Formula	Symmetry	System	Theory	Remark	Result
Ti(OMe)4 adsorbed on α-cristobalite SiO2(101) with 2.4 OSiMe3 and 2.4 OH per nm²	-	molecular adsorbate, areal density 0.61 nm⁻²	r2SCAN+rVV10	one of several forms of this termination	shortest H-bond distance r(H···O), surface-donated 1.75 Å; largest Δd(Ti-O) on adsorption 0.038 Å; largest Δd(C-O) on adsorption 0.015 Å
amorphous In-Ga oxide (In:Ga = 3:1)	-	In atom (bonded to 6 O; 3.01 Å from the defect) at interstitial H (charge -1; as a hydroxyl; nearest metals Ga at 2.4 Å, Ga at 2.5 Å, In at 2.7 Å, Ga at 2.8 Å and In at 3.0 Å)	LAK on r2SCAN geometries	such values missed their lab check, which had only other elements; a learned potential made the glass; it may ionize in a larger cell; metals trap two of the electrons, and in HSE06 such forms are almost never as stable as charge +1; includes a lasting rearrangement of the glass	¹¹⁵In quadrupolar coupling constant C_Q 213 MHz
gaseous Sn(allyl)Me3	-	name: (allyl)trimethyltin	binary-encounter-Bethe (BEB) theory on Hartree-Fock orbitals with an ωB97M-V threshold	not checked against measurements	10 eV total electron ionisation (EI) cross-section 0.353 Å²; 12 eV total electron ionisation (EI) cross-section 1.17 Å²; 15 eV total electron ionisation (EI) cross-section 2.98 Å²; 20 eV total electron ionisation (EI) cross-section 7.70 Å²; 30 eV total electron ionisation (EI) cross-section 14.3 Å²; 50 eV total electron ionisation (EI) cross-section 19.5 Å²
single gas-phase pair of neutral Mn and Pd atoms	-	lowest-energy state found, classical scattering from the repulsive branch, as a function of c.m. collision energy	scalar-relativistic PBE0	not checked against measurements	momentum transfer cross-section σ_mt at a collision energy of 100 eV 3.86 Å²; momentum transfer cross-section σ_mt at a collision energy of 300 eV 2.44 Å²; momentum transfer cross-section σ_mt at a collision energy of 1000 eV 1.37 Å²; momentum transfer cross-section σ_mt at a collision energy of 3000 eV 0.735 Å²
scission of surface-bound Rh(C2H5)(CO)2 into surface-bound Rh(CO)2 and C2H5 on Rh(111)	-	-	r2SCAN+rVV10//rev-vdW-DF2	the same calculation in rev-vdW-DF2 missed its lab check; the slab's lower magnetic state isn't used	forward activation barrier from the adsorbed reactant 0.44 eV
BHOC(CF3)(CHC(CF3)(O)) adsorbed on Ru(0001)	-	-	RPBE//rev-vdW-DF2	the same calculation in rev-vdW-DF2 missed its lab check; some starts fell apart, so it may be short-lived	formation energy against BH3(g), H2O(g), CH4(g), HF(g) and H2(g) 9.39 eV
amorphous gallium-zinc oxide (1:2 Ga:Zn)	-	Zn atom (neighbours O at 1.93, 1.95, 1.98 and 2.16 Å; H at 1.85 Å; nearest metal Zn at 2.77 Å; 1.85 Å from the defect) at interstitial H (charge 0; as H on metal; nearest metals Zn at 1.9 Å, Zn at 1.9 Å, Zn at 2.8 Å, Ga at 2.9 Å and Ga at 3.4 Å)	LAK on r2SCAN geometries	a learned potential made the glass; the structure isn't a minimum in HSE06; this form is never the stable one in HSE06	s-projected atomic spin population (PAW sphere) -0.011 electrons; p-projected spin density integrated over the atomic PAW sphere 0.002 electrons; d-orbital spin population in the atom's PAW sphere 0.059 electrons
Si(111) with an overlayer of SiO2 (model 2)	-	Si atom (bonded to 4 O at 1.61 to 1.62 Å; 4.9 Å into the amorphous SiO2 from the interface) in a stack	HSE06 ΔSCF	atoms' shifts narrowly missed their lab check; one small model of the interface; the frozen core made Si's shifts 12% too large in test molecules; includes this model's interface dipole	ΔBE(Si 2p) vs. the mean in the Si interior 3.85 eV
the aqueous cleavage of the Si-O bond of Si(OH)2F-OSiH3 (a cluster model of SiO2) by acid hydrolysis with H3O⁺	-	1 further explicit water, etchant at 1 mol/L, associative path	ωB97M-V/SMD//B3LYP-D4	this method missed its lab check; a structure keeps a stray imaginary mode; with so few waters the separated reactants lie too high, so the etchant seems too reactive	gas-phase electronic energy term in the Gibbs free energy barrier ΔG‡ at 25 °C -25.9 kJ/mol; continuum solvation contribution to the Gibbs energy of activation at 25 °C 53.1 kJ/mol; zero-point vibrational energy (ZPVE) contribution to the Gibbs energy of activation at 25 °C 8.3 kJ/mol; ΔH_therm contribution to ΔG‡(25 °C) -1.6 kJ/mol; contribution of the entropy of activation to ΔG‡ at 25 °C (−TΔS‡) 47.5 kJ/mol
gas-phase reaction AlCl2(NHtBu) → AlCl2(NH2) + Me2C=CH2	-	-	CCSD(T)//PBE0-D3(BJ)	not checked against measurements	H_TS − H_reactants at 298 K, single step 308.2 kJ/mol
single gas-phase pair of neutral C and Cr atoms	-	lowest-lying state found, central collision (b = 0), energy in the centre-of-mass frame	scalar-relativistic MP2	not checked against measurements	closest-approach distance at 1000 eV 0.3304 Å; closest-approach distance at 3000 eV 0.2033 Å
Sc- and Nb-codoped o-HfO2 (Pca2₁), Sc at 3.12% and Nb at 3.12% of the cation sublattice	-	σ = 0, single SQS configuration, Hf30ScNbO64	r2SCAN meta-GGA	-	one third of the trace of the static dielectric tensor at fixed strain 22.2; static dielectric constant along the long a axis at fixed strain 19.7; strain-clamped static dielectric constant ε_bb 24.3; ε_33^S (static, polar axis c) 22.7
aqueous conversion of [Sb(C2O4)(OH)(H2O)] (distorted seesaw, singlet, ligand bound by 2 carboxyl O) to [Sb(C2O4)(OH)(H2O)2] (square pyramidal, singlet, ligand bound by 2 carboxyl O)	-	balanced by liquid water; ligand, in any protonation state: oxalate	PBE0-D3(BJ)/SMD//B3LYP-D4 with no outer waters	not checked against measurements	ΔG° at 25 °C 5.8 kJ/mol
B1 magnesia	-	O-site vacancy (VO), lowest formation energy configuration for each q	r2SCAN meta-GGA	the supercell may bias an open shell's anisotropy; not checked against measurements	∂E^f/∂ε_biax, (001) plane, tensile ε > 0, q = +1, E_F = VBM -39 meV/%; strain derivative of the defect formation energy under uniaxial tension along [110], charge state +1, Fermi level at the VBM -18 meV/%
C	Fd-3m	interstitial Ag, in the lowest form on its migration path	HSE06 hybrid DFT	the same calculation in r2SCAN missed its lab check	P_min (q = +1, E_F at VBM), lowest principal value of the elastic dipole tensor P_ij (P > 0 for expansion) 43.7 eV; middle of the three eigenvalues of the elastic dipole P, charge state q = +1, Fermi level pinned at the VBM, P > 0 for expansion 58.3 eV; elastic dipole tensor, max. principal value (q = +1, E_F at VBM, > 0 for expansion) 104.6 eV
free-standing (112)-oriented anatase TiO2 film (I41/amd, 6 cation layers thick)	-	with 1 adsorbed HCl per face in a 29 Å² surface unit cell	LDA on r2SCAN+rVV10 geometries	not checked against measurements; sensitive to the arrangement of H	abs. face-to-face vacuum-level offset 0.01 eV
gaseous c-C4HF7	-	name: heptafluorocyclobutane	ωB97X-D3(BJ)	-	least positive Hirshfeld partial charge among the fluorine atoms -0.07 e; highest q_Hirshfeld among the F atoms -0.06 e; Hirshfeld charge on each C atom that bears no H 0.11 e; net charge on the CH group from Hirshfeld population analysis 0.10 e
m-phase HfO2 (P21/c) containing gadolinium at 12.5% and tantalum at 12.5% of all cations	-	σ = 0, single SQS configuration, Hf24Gd4Ta4O64	r2SCAN+rVV10	not checked against measurements	energy above the polar orthorhombic phase (Pca2_1) -19.0 meV per formula unit
gaseous InHI2⁺	-	doublet, cation of: hydridodiiodoindium	ωB97X-D3(BJ)	-	mode 1 harmonic frequency (6 modes sorted low to high) 103 cm-1; mode 2 harmonic frequency (6 modes sorted low to high) 153 cm-1; mode 3 harmonic frequency (6 modes sorted low to high) 236 cm-1; mode 4 harmonic frequency (6 modes sorted low to high) 389 cm-1; mode 5 harmonic frequency (6 modes sorted low to high) 393 cm-1; mode 6 harmonic frequency (6 modes sorted low to high) 2029 cm-1
wurtzite Al0.67Sc0.33N alloyed with B at 16.7% of the cation sites	-	unstressed, one Al24Sc16B8N48 SQS, +P to −P along the lowest unconstrained path located, 48 f.u. switched	DFT (PBEsol)	not checked against measurements	switching barrier E_b 48.2 meV per formula unit
free film of polar orthorhombic (Pmn21) HfO2	-	bare, from bulk and surface energies alone	PBEsol on r2SCAN+rVV10 geometries	the same calculation in r2SCAN+rVV10 missed its lab check; rough under about 2 nm	thickness below which it is more stable than the monoclinic (P21/c) phase (at that phase's density) 0.85 nm
zinc blende SiGe	-	Si-site vacancy (VSi), an ordered alloy, charge +1, spin 1/2, about C3v symmetry, nucleus: Si with 4 Ge at 2.40 to 2.41 Å, 6.11 Å from the atom with the most spin, mean of 3 alike	r2SCAN on HSE06 geometries	sensitive to the k-mesh; the isotropic part lacks core polarization	Si-29 contact hyperfine constant -12.9 MHz; axial component b of the ²⁹Si hyperfine tensor (A∥ = a + 2b) -2.28 MHz
beta-trisilicon tetranitride	-	H interstitial neighboring a P atom occupying a Si lattice site (H(i)–P(Si)), charge -1, spin 1/2, about C1 symmetry, nucleus: Si with 4 N at 1.74 to 1.75 Å, 3.0 Å from the atom with the most spin	PBEsol on HSE06 geometries	this charge is never the stable one; the isotropic part lacks core polarization	Si-29 contact hyperfine constant -37.7 MHz; axial component b of the ²⁹Si hyperfine tensor (A∥ = a + 2b) -1.71 MHz
alpha-phase Al2O3 with a clean exposed (0001) plane	-	ordered monolayer of the phosphonic acid C8H19O3P (R-PO(OH)2 → RPO3H* + H*, R = octyl, H* on a surface anion), 3.41 molecules per square nanometre, with 2 in the computational cell	rev-vdW-DF2	not checked against measurements; protons moved, so the layer isn't quite the equation's product; includes a rearrangement of the surface	average reaction energy per adsorbate (uncoated surface and gas as reference, negative = favourable) -4.12 eV; areal reaction energy ΔE/A (uncoated surface and gas as reference, ΔE < 0 favorable) -14.0 eV/nm²